Calculated properties

[r2SCAN] SrGaGe (Imm2): Ge 4p orbital occupancy per atom = 3.3, occupied Ge 4p band centre relative to EF = -3.16 eV
[r2SCAN] MgTa2N3 (P63/mcm): solar-weighted absorptance of an optically thick sample = 58 %, daylight transmission at 10 nm thickness = 27 %, bandwidth of hyperbolic dispersion = 0.00 eV, mean imaginary dielectric constant ε₂ due to interband transitions at wavelengths of 800 to 2500 nm = 4.9
[r2SCAN] Pd7Ga2Sn (I4/mmm): DOS(EF) = 0.24 per eV per atom
[r2SCAN+rVV10] Ca2YHfSb4 (P2/m): ε″ (interband, 3 eV) = 6.2, ε″ (interband, 5 eV) = 9.7
[r2SCAN+U] NiCoPuO6 (P-31c): depth of the other spin channel's band edge below the valence band maximum = 0.48 eV, energy of the other spin channel's band edge above the conduction band minimum = 0.37 eV
[r2SCAN] La2Pt4AlSn3 (P-4m2): volume = 22 Å3/atom
[r2SCAN] CaPd4Al8 (I4/mmm): Bader partial charge averaged over Ca sites = 1.34 e, Bader partial charge averaged over Pd sites = -2.36 e, Bader partial charge averaged over Al sites = 1.01 e
[r2SCAN] Sc5Ge3S (P63/mcm): nearest-neighbour bond length d(Sc–S) = 2.54 Å, nearest-neighbour bond length d(Sc–Ge) = 2.82 Å
[r2SCAN+rVV10] C14H12N2O4Pb (P-1): elastic stiffness C44 = 10.5 GPa, elastic stiffness C55 = 3.9 GPa, elastic stiffness C66 = 3.4 GPa, elastic stiffness C14 = -1.1 GPa, elastic stiffness C15 = -1.0 GPa, elastic stiffness C16 = -0.6 GPa
[r2SCAN] RuMo2S4 (P-1): elastic stiffness C11 = 155 GPa, elastic stiffness C12 = 11.0 GPa, elastic stiffness C13 = 3.4 GPa, elastic stiffness C22 = 151 GPa, elastic stiffness C23 = 7.1 GPa, elastic stiffness C33 = 137 GPa
[r2SCAN+rVV10] PbUTaS6 (P-31c): Bader partial charge averaged over Pb sites = 1.20 e, Bader partial charge averaged over U sites = 2.18 e, Bader partial charge averaged over Ta sites = 2.24 e, Bader partial charge averaged over S sites = -0.93 e
[r2SCAN] Sc8Pd2Pt (C2/m): Drude plasma frequency = 1.72 eV, rms electron group velocity at EF = 1.86 ×10⁵ m/s, ρ0λ product = 33.5 ×10⁻¹⁶ Ω m², smallest intraband plasma frequency = 1.16 eV, largest principal value of ωp = 2.24 eV, ρ × λ (best axis) = 20.3 ×10⁻¹⁶ Ω m²
[r2SCAN+rVV10] Na3La2SmS6 (C2/m): Bader partial charge averaged over Na sites = 0.87 e, Bader partial charge averaged over La sites = 1.91 e, Bader partial charge averaged over Sm sites = 1.95 e, Bader partial charge averaged over S sites = -1.39 e
[r2SCAN] Sr2Ir4ZnSn3 (P-4m2): volume = 21 Å3/atom
[r2SCAN] YNi8Si3 (C2/c): Y 4d orbital occupancy per atom = 2.2, occupied Y 4d band centre relative to EF = -3.06 eV, Ni 3d orbital occupancy per atom = 8.9, occupied Ni 3d band centre relative to EF = -2.17 eV, Si 3p orbital occupancy per atom = 3.1, occupied Si 3p band centre relative to EF = -4.64 eV
[r2SCAN] Fe4Co8Ga3Ge (R-3m): Fe 3d orbital occupancy per atom = 6.6, occupied Fe 3d band centre relative to EF = -3.28 eV, Co 3d orbital occupancy per atom = 7.9, occupied Co 3d band centre relative to EF = -2.16 eV, Ga 4s orbital occupancy per atom = 1.3, occupied Ga 4s band centre relative to EF = -7.82 eV